BaAuZn2Si (I4mm), (100) surface, 8.8 Å film; r2SCAN; mean distance to the nearest neighbour 2.694 Å; distance between the film's outermost nuclei 6.950 Å; shortest distance between two atoms 2.419 Å
Rh5W(10-10) (P-62m, No. 189), thickness t = 16.3 Å; r²SCAN+D3(BJ)-ATM+SOC; density of states within about 0.2 eV of the Fermi level 1.178 states/eV per atom
Cs2H6MnNa (P-3m1, No. 164); PBEsol; largest spin moment on one atom 1.691 μB
CsIn3 (I-4m2, No. 119), Ge-on-In substitution (GeIn) (5-fold site), doped with 11.1% germanium; HSE06; theoretical gap between filled and empty levels 0.000 eV
MnRb2Se2 (Ibam, No. 72), neutral Rb vacancy (VRb), supercell size: 30 atoms; SOGGA (remark: not the ground state); net spin moment of the cell 29 μB; largest spin moment on one atom 4.205 μB
CrNi3Pt4 (C2/m, No. 12), Au-on-Ni substitution (AuNi) (next to 4 Ni and 8 Pt), 1 of 12 replaced; optPBE-vdW; density of states within about 0.4 eV of the Fermi level 1.383 states/eV per atom; spin polarisation near the Fermi level 4.22 %; net spin moment of the cell 15.54 μB; largest spin moment on one atom 2.362 μB
C15 Cr2Nb (Fd-3m, No. 227); rev-vdW-DF2; density of states within about 0.4 eV of the Fermi level 1.167 states/eV per atom
FeMoV6 (P4/mmm, No. 123), neutral vanadium vacancy (Vac(V)) (site 1 of 3), 32-atom cell, chemical potentials of the pure elements; MACE-MPA-0 (machine-learned potential); formation energy 2.06 eV
Hg2Mg3SeTe4 (Cm, No. 8); PBEsol; volume 32.4 Å³ per atom
CuRh9Ti2 (P4/mmm, No. 123), neutral Ti vacancy (VTi), 48-atom cell, chemical potentials of the pure elements; r2SCAN; formation energy 4.77 eV
Ga3RhSc2 (P63/mmc, No. 194); r2SCAN; density of states within about 0.4 eV of the Fermi level 0.542 states/eV per atom
InSe, sheet; PBE0@PBE; theoretical band gap 2.88 eV
ClHLi2O (P4mm, No. 99), two-dimensional (2D) nanosheet, 1L; rVV10; theoretical band gap 3.70 eV
Mg14NiSn (P-6m2, No. 187), neutral antisite Ni on the Mg sublattice (NiMg) (next to 10 Mg, 1 Ni and 1 Sn), supercell size: 32 atoms; vdW-DF2; density of states within about 0.4 eV of the Fermi level 0.396 states/eV per atom
Al6Sc2Zr (P6/mmm, No. 191), Ta-on-Zr substitution (TaZr), 1 of 6 replaced; HSE06; substitution energy 1.46 eV
BaCaO2(0 1 0) (Pnma, No. 62), thickness t = 3.7 Å; rigid-ion Morse (force field); surface energy 0.92 J/m²
B2BaIr2(1 0 1) (I4/mmm, No. 139), thickness t = 3.7 Å; r2SCAN (remark: doubtful); density of states within about 0.2 eV of the Fermi level 0.524 states/eV per atom
CuNi2W(1 1 0) (P4/mmm, No. 123), thickness t = 7.5 Å; PBEsol; work function 4.76 eV
CGe2La2Sc2 (I4/mmm, No. 139); BEEF-vdW (remark: doubtful: the average over energy may be far from the value at the Fermi level itself, and can even change the other way); density of states within about 0.4 eV of the Fermi level 0.340 states/eV per atom
As2BaCrNi (I-4m2, No. 119); rVV10; density of states within about 0.4 eV of the Fermi level 0.590 states/eV per atom; spin polarisation near the Fermi level 24.15 %; largest spin moment on one atom 2.120 μB
CdSn2S3 (Imm2), neutral Cd vacancy, 30-atom cell; HSE06; theoretical widest gap near the Fermi level 0.525 eV; theoretical gap between filled and empty levels 0.000 eV
BaCuO3Sr (C2/c, No. 15); TM; density of states within about 0.4 eV of the Fermi level 0.136 states/eV per atom
AgCNS (Pnnm, No. 58), Se-on-N substitution (SeN), 1 of 8 replaced; PBEsol; net spin moment of the cell 1 μB; largest spin moment on one atom 0.318 μB
La2FeIn8 (P4/mmm), Mn substituting for Fe, 1 in 4; HSE06 (remark: not the ground state); substitution energy -0.64 eV